First-principles data

Formula; Symmetry; Case; Functional; Remark; Result
K2PbO3; Cmc2_1; scandium on the lead site, substitution level 1/6; DFT (PBEsol); -; substitution energy -4.48 eV
RuCo3Cu; R3m; -; DFT (PBEsol); without LO-TO splitting; highest zone-center phonon 290 cm⁻¹
ordered Ba0.75Sr0.25 (11-20); P-6m2; 4.3 Å thick layer; DFT (PBEsol); -; work function 2.39 eV
La4As2TeS; Imma; -; BLYP; -; theoretical band gap 0.00 eV
Ti3WAl2; P4/mmm; -; HSE06 hybrid DFT; -; density of states within about 0.4 eV of the Fermi level 0.432 states/eV per atom
Ba2TaRuO6; Fm-3m; indium on the tantalum site, substitution level 1/4; HSE12s; -; "net spin moment of the cell 6 μB; largest spin moment on one atom 1.301 μB"
RuAl2 (0 0 1); I4/mmm; 8.4 Å thick layer; PBEsol+DMFT; -; "largest lasting moment of a d shell in the paramagnet 0.080 μB; largest instantaneous moment of a d shell 1.372 μB; mass enhancement of the quasiparticles 1.089"
BaZn2Al5 (1 0 0); Immm; 10.6 Å thick layer; r²SCAN+D3(BJ)+SOC; -; work function 3.64 eV
Mg2AgAlSe4; I-42m; (100) surface, 14.9 Å film; r2SCAN meta-GGA; -; electron affinity 4.61 eV
Ge; P-3m1; vanadium on a lattice site, substitution level 1/36; DFT-LDA; doubtful: it includes the strain energy of another functional's geometry; substitution energy 2.51 eV
NbAu2; P6/mmm; cadmium on the gold site, substitution level 1/18; DFT-LDA; doubtful: it includes the strain energy of another functional's geometry; substitution energy 0.70 eV
Zr2ZnIn; I4/mmm; -; PET-OMat-S (machine-learned potential); -; "shear modulus (Hill average) 34.77 GPa; Young's modulus (Hill average) 92.59 GPa; elastic constant C11 129.8 GPa; elastic constant C12 54.60 GPa; elastic constant C13 85.46 GPa; elastic constant C33 117.6 GPa"
ZrPtSe2Te2; P3m1; -; rev-vdW-DF2; -; density of states within about 0.4 eV of the Fermi level 0.252 states/eV per atom
Mg2NiBr6; C2/m; -; PET-OMat-S+D3(BJ) (machine-learned potential); without LO-TO splitting; highest zone-center phonon 298 cm⁻¹
CdO; Fm-3m; sodium on the cadmium site, dopant: Na, 12.5%; HSE06 hybrid DFT; -; density of states within about 0.4 eV of the Fermi level 0.434 states/eV per atom
SrZn (0 0 1); Pnma; 6.2 Å thick layer; r²SCAN-L; -; work function 2.73 eV
Nb4Au; C2/m; (001) surface, 16.2 Å film; r2SCAN meta-GGA; -; "mean distance to the nearest neighbour 2.687 Å; distance between the film's outermost nuclei 15.36 Å; shortest distance between two atoms 2.476 Å"
γ-Ti3O5; C2/c; germanium on the oxygen site (site 1 of 3), substitution level 1/20; optB88-vdW; doubtful: the average over energy may be far from the value at the Fermi level itself, and can even change the other way; density of states within about 0.4 eV of the Fermi level 0.650 states/eV per atom
KRbSn2SO2; C2/m; -; DFT (PBEsol); doubtful: the cell and its end members may not have kept one structure; energy of mixing from KRbSn2O3 and KRbSn2S3 in the R-3m structure 8.607 meV/atom
ordered PtS0.25Se1.25Te0.5; P3m1; arsenic on the selenium site (site 1 of 5), substitution level 1/15; OFR2; doubtful: it includes the strain energy of another functional's geometry; substitution energy 0.13 eV
Fe2Co2Pd; I4/mmm; -; PBEsol+DMFT; -; "largest lasting moment of a d shell in the paramagnet 2.047 μB; largest instantaneous moment of a d shell 2.479 μB"
Mn2Fe2Co; Cm; -; BEEF-vdW; doubtful; "density of states within about 0.4 eV of the Fermi level 1.375 states/eV per atom; spin polarisation near the Fermi level 1.82 %; largest spin moment on one atom 2.101 μB"
FeNi2W; P4/mmm; -; r2SCAN meta-GGA; -; volume 11.5 Å³ per atom
Sc3Mn2IrSnGe2; Amm2; -; BLYP; doubtful: it includes the strain energy of another functional's geometry; energy of mixing from Sc3Mn2IrGe3 and Sc3Mn2IrSn3 in the Amm2 structure 19.68 meV/atom
RhSbO4 (0 1 0); P2_1/c; 6.9 Å thick layer; r²SCAN+rVV10; -; theoretical smallest direct gap 0.724 eV
CdAs2; I4_122; zinc on the cadmium site, substitution level 1/8; r2SCAN meta-GGA; -; "lattice constant a 8.007 Å; lattice constant c 4.675 Å; mean distance from the doped site to its 4 nearest neighbours 2.578 Å; change in volume per atom -2.111 %"
Ag3Sb; Pmmn; -; r2SCAN meta-GGA; -; density of states within about 0.4 eV of the Fermi level 0.203 states/eV per atom
Ti2Nb (0 0 1); I4/mmm; 4.4 Å thick layer; mTASK; -; density of states within about 0.2 eV of the Fermi level 1.624 states/eV per atom
Zr4NiCu; P4/mcc; (101) surface, 8.0 Å film; MS0; -; density of states within about 0.2 eV of the Fermi level 1.209 states/eV per atom
Zr2Ta3Ge4; P21/c; (010) surface, 6.9 Å film; r²SCAN+SOC; doubtful: it includes the strain energy of another functional's geometry; surface energy 2.26 J/m²
V2In (1 0 0); I4/mmm; 7.9 Å thick layer; HSE06 hybrid DFT; doubtful: it includes the strain energy of another functional's geometry; surface energy 2.24 J/m²
Nb2MoGa2; P4/mbm; neutral interstitial oxygen, simulation box of 30 atoms; r²SCAN+D3(BJ)-ATM; -; density of states within about 0.4 eV of the Fermi level 0.411 states/eV per atom